Computed values

Q: What does DFT (r2SCAN) give for InAlP2:Mg (P-4m2, [Mg] = 6.8×10²⁰ cm⁻³, 6.25% of Al sites) (ordered alloy, periodic array of neutral dopants, at the undoped r2SCAN lattice, no spin-orbit coupling) (remark: not checked against measurements)?
A: The E_VBM − EF is 0.197 eV and the distance of the Fermi level below the bottom of the conduction band is 2.123 eV.

Q: What does TASK on r2SCAN geometries give for Be-doped AlP (F-43m, 6.25% of Al sites substituted, 1.5×10²¹ cm⁻³) (periodic array of neutral dopants, at the undoped r2SCAN lattice, no spin-orbit coupling) (remark: not checked against measurements)?
A: The distance of the Fermi level below the top of the valence band when as many holes are added to the undoped host's rigid bands is 0.213 eV and the DOS(EF) of the pristine host under equivalent rigid-band hole doping is 1.1e+22 per eV per cm³.